First-principles data

Within PBE, InBSb2 (P3m1) is found to have a polycrystalline transverse sound velocity of 1.930 km s⁻¹ and an elastic Debye temperature θD of 214.4 K.

Within r²SCAN, TiNbN2 (Pmm2) (on the lattice of TiWN2) is found to have a polycrystalline transverse sound velocity of 5.326 km s⁻¹ and an elastic Debye temperature θD of 821.4 K.

monoclinic ScYN2 (Cm) was studied in PET-MAD-S 1.6 (machine-learned potential), where its polycrystalline transverse sound velocity equals 5.065 km s⁻¹ and its elastic Debye temperature θD equals 706.0 K.

trigonal InTaScC (P3m1) (P3m1 order with 33% unlike pairs) was studied in SevenNet-l3i5 (machine-learned potential), where its polycrystalline transverse sound velocity equals 2.625 km s⁻¹ and its elastic Debye temperature θD equals 340.5 K.

Mg4SSeTe2 (P1) was studied in PET-OMAD-S (machine-learned potential), where its polycrystalline transverse sound velocity equals 1.946 km s⁻¹ and its elastic Debye temperature θD equals 213.5 K.